First-principles data

crystal  symmetry  system  theory  remark  result
angelellite (Fe4O3(AsO4)2)  P-1  (1-11) surface, ending in O over FeO, from the bulk band edges  r2SCAN+U  -  CBM depth below vacuum 5.52 eV
Cu2SiTe3(010) surface  Imm2  terminated by CuTe over SiTe  r2SCAN+rVV10  -  vertical relaxation of surface copper (negative towards the centre of the slab) -0.57 Å; vertical relaxation of surface tellurium (negative towards the centre of the slab) 0.10 Å
CaHfSiO5(110) surface  C2/c  terminated by O over CaSiO, O and O, from the bulk band edges  HSE06  -  CBM depth below vacuum 1.22 eV
chalcopyrite CGSe  -  antisite Se on the Ga sublattice (Se_Ga)  HSE06  -  transition level ε(1+/0) measured from the VBM 0.39 eV; transition level ε(1+/0) measured down from the CBM 1.03 eV; transition level ε(0/1−) measured from the VBM 0.68 eV; transition level ε(0/1−) measured down from the CBM 0.74 eV
ZrO2  P42/nmc  interstitial Ni  DD-RSH-CAM  further charges may be stable  transition level ε(1+/0) measured from the VBM 6.60 eV; transition level ε(1+/0) measured down from the CBM 0.06 eV
Ag2Al2TeSe3(110) surface  C2  terminated by Se over Al, from the bulk band edges  r2SCAN+rVV10  -  CBM depth below vacuum 4.19 eV
Ag10Si4O13  P-1  Cl dopant on an O site (Cl_O), Wyckoff 2i, x = 0.18, y = 0.12, z = 0.22, at equilibrium with the decomposition phases  r2SCAN with HSE06 band edges  -  defect formation energy at the valence band maximum (q = +1) 1.26 eV; defect formation energy at the valence band maximum (q = 0) 2.84 eV
ZnAlON  Pca21  (120) surface, ending in Zn0.5O0.5 (out of ZnAlON) over Zn0.5AlO0.5N (out of ZnAlON) and ZnAlON  r²SCAN  -  γ_surf 1.85 J/m^2
tetragonal hafnium(IV) oxide(100) surface  -  terminated by HfO2 over HfO2, from the bulk band edges  HSE06  -  valence band maximum below the vacuum level 6.64 eV
LaGaOSe2(100) surface  Pca21  terminated by half a plane of La2Se2 over Se  r²SCAN  -  vertical relaxation of surface lanthanum (negative towards the centre of the slab) -0.49 Å; vertical relaxation of surface selenium (negative towards the centre of the slab) 0.18 Å
dimagnesium titanate(100) surface  P4122  terminated by half a plane of O over 2 Mg, from the bulk band edges  r²SCAN  -  CBM depth below vacuum 1.99 eV
ZrGe2O6  C2/c  self-trapped electron polaron  r²SCAN  -  self-trapping energy EST 0.37 eV; Ec − Et 2.51 eV; energy cost of the lattice distortion 2.14 eV; activation energy for hopping 0.37 eV